compound  case  theory  remark  energy of the transition state relative to the gas-phase reactant [eV]
the reaction HCOOH* → COOH* + H* on Mo(110) precovered with 10.7 O per nm²  1.12 nm² cell  r²SCAN+rVV10//rev-vdW-DF2  the same calculation in rev-vdW-DF2 missed its lab check on clean surfaces' barriers; the layer has a lower arrangement that the search missed; the barrier may be far too high, as the path may not begin at the reactant's lowest pose; counts from the reactant's rearranged layer; the top may be too high, as its layer is in a higher form than the reactant's; any barrier to entering the layer is left out  -0.62
SiH3N(C(CH3)(NCH3))(CH3)* → Me-amd* + SiH3* on the Ru(10-11) surface  Me-amd: N,N'-dimethylacetamidinate  r²SCAN+rVV10//rev-vdW-DF2  the same calculation in rev-vdW-DF2 missed its lab check; it probably has a faster way to split; only an estimate, as no saddle converged; a reactant or product has no intact minimum  -0.68